DFT results

otherwise H-terminated Si(111), band of the symmetric P-H stretch of PH2 bonded to Si (one mode per cell) at the reacting site after the step PH3(g) → PH2* + H* (at two neighbouring top atoms (bare Si and bare Si)), lateral cell size 1.2 nm² / rev-vdW-DF2 (remark: the product may have lower forms) / harmonic wavenumber 2273 cm-1
H at an interstitial site in amorphous In-Ga-Zn oxide (In:Ga:Zn = 4:2:3 at. ratio), 168-atom model no. 4, E_F = E_CBM, chemical potential from ½H2 / DD-PBE0 (remark: a learned potential made the glass; not checked against measurements) / formation energy at the most stable site (charge +1) -1.13 eV / formation energy at the most stable site (charge -1, counting only the hydride at -1) 0.24 eV
zinc blende ZnS, As(S) / DD-RSH-CAM / distance from the As atom to its nearest neighbour, S (charge +2) 2.28 Å / displacement of the As atom from the lattice site (charge +2) 0.63 Å / distance from the As atom to its nearest neighbour, Zn (charge +1) 2.45 Å / displacement of the As atom from the lattice site (charge +1) 0.09 Å / distance from the As atom to its nearest neighbour, Zn (charge 0) 2.38 Å / displacement of the As atom from the lattice site (charge 0) 0.07 Å
gaseous (cyclopentadienyl)tris(dimethylamido)titanium (TiCp(NMe2)3), Ti atom (bonded to 3 N and 5 C), isolated gas-phase molecule / r²SCAN+rVV10 / shortest bond length Ti-N 1.93 Å / longest bond length Ti-N 1.94 Å / shortest bond length Ti-C 2.40 Å / longest bond length Ti-C 2.44 Å
aqueous cleavage of the Si-N bond of Si(NH2)2-NH in the ring Si(NH2)2NH(SiH2NH) (a cluster model of silicon nitride) by water, pure water, 3 explicit water molecules added, via the associative pathway / ωB97M-V/C-PCM//B3LYP-D4 (remark: this method missed its lab check) / Gibbs energy of the reactant complex relative to the separated reactants (25 °C) 25.0 kJ/mol / Gibbs energy of the first transition state relative to the separated reactants (Si-O forms and H transfer, 25 °C) 77.7 kJ/mol / Gibbs energy of the first intermediate relative to the separated reactants (adduct, 25 °C) -13.6 kJ/mol / Gibbs energy of the second transition state relative to the separated reactants (H transfer, 25 °C) 1.8 kJ/mol / Gibbs energy of the second intermediate relative to the separated reactants (adduct, 25 °C) -8.0 kJ/mol / Gibbs energy of the product complex relative to the separated reactants (25 °C) -97.9 kJ/mol
wurtzite-structure AlN with 16.7% of its cation sites occupied by Y, (0001) growth plane, +2% biaxial strain, disorder represented by a single quasi-random Al40Y8N48 supercell / r²SCAN+rVV10 / mean Bader charge of Al 2.49 e / mean Bader charge of Y 1.99 e / mean Bader charge of N -2.40 e
amorphous sp²-bonded BN, one He atom / r²SCAN on r²SCAN+rVV10 geometries (remark: not checked against measurements; the glass is a bond-switching model) / solution energy at the lowest site (from the free gas, negative if bound, median over 5 cells) 0.00 eV
PdAl2 (Fm-3m, cubic), single-crystalline, (001) top surface, in-plane current with I ⟂ [110], specularity parameter p = 0 at all surfaces / r²SCAN + a Boltzmann size-effect model (remark: not checked against measurements; its bulk resistivity comes from a calculation that missed its lab check) / thin-film resistivity at 295 K (5 nm thick) 14.4 μΩ cm / thin-film resistivity at 295 K (10 nm thick) 10.6 μΩ cm / thin-film resistivity at 295 K (20 nm thick) 8.44 μΩ cm
amorphous ternary oxide containing indium and gallium in a mole ratio of 3 to 1, In atom (neighbours O at 2.02, 2.11, 2.11 and 2.19 Å; nearest metal Ga at 3.07 Å; 2.5 Å from the defect) at an O vacancy (charge +2; the missing O was bonded to 3 In; nearest metals In at 2.3 Å, In at 2.5 Å, In at 2.6 Å, In at 2.6 Å and Ga at 3.5 Å) / LAK on r²SCAN geometries (remark: such values missed their lab check, which had only other elements; a learned potential made the glass) / quadrupole coupling C_Q of ¹¹⁵In 236 MHz / field-gradient asymmetry η 0.77
reaction Ti(N(CH3)2)3Cp(g) + 15/4 [AlH(CH3)2]2(g) → TiAl(s) + 13/2 Al(CH3)3(g) + 3 HCN(g) + 7/2 CH4(g) / ωB97M(2) with measured sublimation enthalpies and rev-vdW-DF2's formation energy of the solid (remark: the same calculation in ωB97M-V missed its lab check) / reaction enthalpy at 298 K 3.35 eV
gas-phase reaction HfCl3(NH2) → HfCl3 + NH2 / r²SCAN-D4//PBE0-D3(BJ) (remark: not checked against measurements) / bond dissociation enthalpy at 298 K 431.2 kJ/mol
wurtzite-structure AlN with 16.7% of its cation sites occupied by In, (0001) film, +2% biaxial strain, one Al40In8N48 SQS, lowest-barrier unconstrained switching path found, 48 f.u. / HSE06 on r²SCAN+rVV10 geometries / calculated band gap (at the transition state) 3.7 eV